cubic TeTi3 in Pm-3n (uniaxially strained by +1% along [001]) was studied in DFT-r2SCAN, where its crystal density equals 6.447 g/cm3, its mean nearest-neighbour (NN) spacing equals 2.662 Å, its minimum distance from Te to its nearest neighbors equals 2.892 Å, its longest Te bond length in the first coordination shell equals 2.915 Å and its average lateral strain equals -0.255 %.
orthorhombic CV3 in Pnma was studied in r²SCAN+rVV10, where its volume equals 10.8 Å3/atom.
trigonal CsF6GeLi in P312 was studied in DFT-r2SCAN (remark: doubtful), where its hole effective mass (harmonic mean over directions) equals 3.222 m_0.
Within PET-OMat-S+D3(BJ) (machine-learned potential), monoclinic Cu2Se3Si in Cc is found to have a volume of 20.4 Å3/atom.
orthorhombic BeS3TeZn3 in Amm2 was studied in BEEF-vdW, where its computed energy gap equals 1.43 eV.
Within BEEF-vdW, tetragonal Cd2Mg3S6Zn in P-4m2 is found to have an elastic stiffness coefficient c13 of 47.44 GPa, an elastic stiffness coefficient c33 of 71.21 GPa, an elastic stiffness coefficient c44 of 28.86 GPa, a Voigt-Reuss-Hill Poisson ratio ν_VRH of 0.335, an aggregate compressional wave velocity V_P of 5.059 km s⁻¹ and a polycrystalline transverse sound velocity of 2.518 km s⁻¹.
Ti2FeRuCo2Al2 in P-4m2 was studied in DFT-PBEsol, where its formation enthalpy equals -0.67 eV per atom.
Within DFT-HSE06, ZrFeCo4 in F-43m (-1.2% biaxial strain in the (001) plane) is found to have a net spin moment of 1.51 Bohr magnetons per atom.
Within DFT (LDA), B2 CaHg is found to have a mean density of states in a window of roughly ±0.2 eV centred on E_F of 0.538 states/eV per atom, a mean carrier speed at the Fermi energy of 7.909 10⁵ m/s, a Hill-averaged shear modulus G_H of 25.55 GPa, a Hill-averaged Young's modulus of 65.36 GPa, an elastic stiffness coefficient c11 of 70.78 GPa and an elastic stiffness coefficient c12 of 38.51 GPa.
Within DFT (LDA), HfNi6Sb in P4/mmm is found to have a computed energy gap of 0.00 eV.
TiNb5Ge3 in R3 was studied in DFT-PBEsol, where its formation enthalpy equals -0.06 eV per atom.
Mg3HgTeSe3 in Imm2 was studied in PET-OMat-S (machine-learned potential), where its polycrystalline transverse sound velocity equals 1.768 km s⁻¹ and its Debye temperature from elastic constants equals 191.2 K.